Simulation summary

| Formula | Symmetry | Functional | Shear modulus G [GPa] | Young modulus [GPa] |
|---|---|---|---|---|
| anilite Cu₇S₄ | - | r2SCAN | 18 | 52 |
| Tm2GaGe | P21/m | r2SCAN | 62 | 151 |
| BiS₆Y₃ | No. 11 | r2SCAN | 38 | 97 |
| AlAsO₃ (aluminum arsenite) | No. 62 | r2SCAN+rVV10 | 112 | 278 |
| TlSn4S8 | C2/m | r2SCAN+rVV10 | 13 | 34 |
| PrZnSbO | P4/nmm | r2SCAN | 27 | 73 |
| NSr₄Tl₂ | No. 141 | r2SCAN | 24 | 59 |
| ThCu6Al6 | Immm | r2SCAN | 83 | 204 |